First-principles data

formula	case	theory	remark	result
clean W(110) surface	C atom (bonded to 3 F and C) of intact adsorbed CF3COOH, coverage 0.88 per nm²	RPBE ΔSCF on r²SCAN+rVV10 geometries	not checked against measurements	C 1s binding energy shift with respect to C bound to 3 F and another C in gaseous CF₃COOH (adsorbate-free surface's work function added) -2.56 eV
bare Ge(100) in the p(2×2) buckled-dimer reconstruction	C atom (in C2H5; bonded to 2 H and C, and to Ge of the surface) of reacted GaEt3 (split into C4H10Ga (on Ge) and C2H5 (on Ge)), coverage 0.78 per nm²	HSE06 ΔSCF on r²SCAN+rVV10 geometries	its lab check passed, but had no case like this; other products may be lower	C 1s binding energy (referenced to the vacuum level of the adsorbate-free surface, calibrated to one measured line) 288.73 eV
alpha-arsenic(III) selenide	Niᵢ defect	G0W0 from r²SCAN + r²SCAN+rVV10 relaxation energies	a lower state may be missing; less sure for a partly filled d or f shell; a charge may not be stable; not converged with the cell's size; not checked against measurements	E(+1/0) - E_VBM 0.84 eV
amorphous gallium zinc oxide with an atomic Ga:Zn ratio of 1:1	13 non-hydroxyl O atoms (those within 4 Å of the defect) at interstitial H (charge +1; as a hydroxyl; nearest metals Zn at 2.4 Å, Ga at 2.4 Å, Zn at 2.4 Å, Ga at 2.6 Å and Zn at 3.0 Å)	r2SCAN	not checked against measurements; a learned potential made the glass; without the cell's charged background, about 0.2 eV higher per unit of positive charge	mean initial-state O 1s core-level shift (CLS) in binding energy vs. the same atoms without the defect 0.17 eV
zinc-blende-structure ZnS(110) with one H₂S on each top Zn, two intact for every one split into SH and H	reaction S-H* + SiH3(NiPr2) → S-SiH3* + HNiPr2 (first ligand exchange), 1.22 nm² cell	RPBE//r²SCAN+rVV10	r2SCAN+rVV10 missed its lab check on barriers; a barrierless path may exist; a lower path may exist; the reference surface relaxed to a lower form	activation barrier relative to the adsorbed state 0.49 eV; E_TS relative to separated reactants 0.89 eV; reverse barrier from the adsorbed products 0.31 eV
amorphous indium zinc oxide with an atomic In:Zn ratio of 2:1	In atom (with a share of the trapped electrons; neighbours O at 2.05, 2.08 and 2.14 Å; nearest metal In at 2.78 Å; 5.04 Å from the defect) at interstitial H (charge -1; as a hydroxyl; nearest metals Zn at 2.4 Å, In at 2.5 Å, Zn at 2.8 Å, Zn at 2.8 Å and Zn at 2.9 Å)	r²SCAN ΔSCF	not checked against measurements; a learned potential made the glass; it may ionize in a larger cell; metals trap two of the electrons, and in HSE06 such forms are almost never as stable as charge +1; includes a lasting rearrangement of the glass; without the cell's charged background, about 0.2 eV higher per unit of positive charge	E_B(In 3d) − ⟨E_B(In 3d, defect-free film)⟩ -0.04 eV
interstitial O near the SiO₂/Al₀.₂₅Ga₀.₇₅N interfaces on both polar faces	5.1 Å into the Al0.25Ga0.75N from interface 2, the N face, (000-1), of Al0.25Ga0.75N against SiO2, bonded to 2 Al + 2 Ga at charge +2, bonded to 3 Al at charge -2	TASK	one site in one model; includes a wider rearrangement of the stack; the defect moves or rebonds away from this site; the same calculation in HSE06 missed its lab check	Fermi level position above the Al₀.₂₅Ga₀.₇₅N VBM where the stable charge state changes between +2 and +1 0.92 eV; Fermi level position above the Al₀.₂₅Ga₀.₇₅N VBM where the stable charge state changes between +1 and 0 1.09 eV
diamond cubic elemental silicon	(Te_Si–Zn_Si) defect complex, charge +1, spin 1/2, about Cs symmetry, nucleus: Si with 3 Si at 2.32 to 2.36 Å and 1 Zn at 2.39 Å, with the most spin, mean of 2 alike	PBEsol on HSE06 geometries	probably depends on the cell's size	atomic spin population (Voronoi partitioning) 0.086 electrons
M-phase (P21/c) Hf₀.₅Zr₀.₅O₂ (111) film with 6 layers of metal ions and vacuum on both sides	Hf and Zr in alternate planes, bare, doped with 2 N for O and 1 O vacancy per 49 Å² cell, dopants in the second cation layer	PBEsol on r²SCAN+rVV10 geometries	not checked against measurements; includes a lasting rearrangement of the host	E_sol (NH₃ in, H₂O out) 2.584 eV per N; Δ(E_vac,near − E_vac,far) on doping (faces near to and far from the dopants) -0.65 eV
a-InGaZnO (In:Ga:Zn = 2:3:1)	In atom (bonded to 6 O; to 5 O without the defect; 2.80 Å from the defect) at interstitial H (charge -1; as a hydroxyl; nearest metals Ga at 2.3 Å, In at 2.8 Å, In at 2.8 Å, In at 2.9 Å and Ga at 2.9 Å)	r2SCAN	not checked against measurements; a learned potential made the glass; metals trap two of the electrons, and in HSE06 such forms are almost never as stable as charge +1; includes a lasting rearrangement of the glass; without the cell's charged background, about 0.2 eV higher per unit of positive charge; with the core hole its sign may differ	In 1s binding energy shift in the initial-state approximation, relative to the In mean in the pristine film 0.22 eV; initial-state In 1s core-level binding energy shift relative to the same atom in the defect-free structure 0.12 eV
bond scission of adsorbed HCO that gives CH* and O* on rhodium (100)	-	RPBE//rev-vdW-DF2	-	activation energy from the adsorbed reactant 1.06 eV
polar orthorhombic (Pca21) Hf₀.₅Zr₀.₅O₂ with Al on 6.25% of the cation sites and Ta on 6.25% of the cation sites	(001) film at 0% biaxial strain, one quasi-random Hf14Zr14Al2Ta2O64 cell	r2SCAN	not checked against measurements	direction-averaged clamped-strain static permittivity 24.6; out-of-plane static relative permittivity of the film, strain-clamped 26.8; mean electronic dielectric constant 4.84; ε_11^S (static, a = long axis) 20.1; ε_22^S (static) 27.0; ε_33^S (static, polar axis c) 26.8
antipolar Pbca polymorph of HfO₂ containing 3.12% yttrium in its cation sublattice and 1.56% hydrogen in its anion sublattice	stress-free, one quasi-random Hf31YO63H cell	r²SCAN+rVV10	-	H effective coordination number 3.0; average bond length l_av of H 2.143 Å
shorted capacitor of tetragonal (P4mm) PbTiO3 (001) between Ru(0001) electrodes	11 cation planes thick, ending in TiO2, hcp Ru strained to fit the film, abrupt single-domain model	PBEsol on r²SCAN+rVV10 geometries	not checked against measurements; a band edge is near the Fermi level in r2SCAN+rVV10, so carriers may spill into the film	out-of-plane electric field in the film (negative when opposite to the polarization) -0.6 MV/cm
oxygen vacancy near the HfO₂/GaAs(110) interface	2.0 Å into the amorphous HfO2 from interface 1, the upper (110) face of GaAs against HfO2, at a site bonded to 3 Hf	TASK	one site in one model; shallow levels aren't counted; a lower structure may be missing	stable defect charge at E_F − E_V = 0, with E_V that of GaAs 2 e; equilibrium charge state with E_F at the conduction band edge of GaAs -2 e
ferroelectric Pca2_1 Hf₀.₅Zr₀.₅O₂(001) film sandwiched between O-terminated RuO₂(100) electrodes under short-circuit conditions	8 cation planes thick, ordered alloy, rutile RuO2 strained to fit the film, abrupt single-domain model, polarization counted from cubic fluorite, with 1/2 H added for each outermost cation at its top interface, polarized toward the top interface	spin-polarized r²SCAN+rVV10 on geometries relaxed without spin	the same calculation in HSE06 missed its lab check; an electrode reconstructed; sensitive to spin	Φ_n (P pointing away from the interface) 3.60 eV; electron barrier height for polarization directed toward the interface 2.14 eV; hole barrier height for polarization directed away from the interface 1.00 eV; p-type Schottky barrier with polarisation pointing towards the interface 2.46 eV